Computed values

* Sr-Cu compound Sr$_2$Cu (C2/m, #12): r²SCAN+rVV10 net magnetization 0.05 Bohr magnetons per atom
* rock-salt barium telluride(110) surface, top layer BaTe, then BaTe, from the bulk band edges: r²SCAN+rVV10 E$_{vac}$ − E$_{CBM}$ 2.70 eV [lab value: BaTe (cubic, Fm-3m): electron affinity 1.43 eV (298 K)]
* As$_4$Si$_2$Sr$_3$ (C2/c, #15), neutral point defect Vac$_\text{As}$, at (0.24, 0.43, 0.25), Wyckoff 8f, μ_As at the As-rich limit: r²SCAN+rVV10 formation energy E$_f$ 2.94 eV
* manganese gallium boride (Mn$_5$Ga$_2$B$_2$) (Cmce, #64), (110) surface plane, top layer Mn, then Mn and B and, on the other side, top layer Mn, then B: r2SCAN meta-GGA avg. surface energy γ$_s$ 1.93 J/m2, mean direction-averaged surface stress (tensile positive) 2.0 N/m